r2SCAN run on In3Ni2 [P-3m1], tantalum incorporated on the nickel sublattice, 1 in 12 finished: density of states N(E) averaged over approximately E_F ± 0.4 eV = 0.390 states/eV per atom
HSE06 run on rhombohedral BaTiO3 [R3m], Lu substituting for Ti, 1 in 7 (remark: doubtful: a missing or small moment may come from starting with too little spin, or none) finished: calculated maximum gap around the Fermi energy = 3.906 eV; vs experimental value: undoped BaTiO3 (P4mm): band gap = 3.05 eV (ceramic, 298 K)
vdW-DF3-opt2 run on MoNb5 [C2/m] finished: density of states N(E) averaged over approximately E_F ± 0.4 eV = 1.186 states/eV per atom
HSE06 run on Ag2CdSiSSe3 [Cm] finished: atomic volume = 25.0 A^3/atom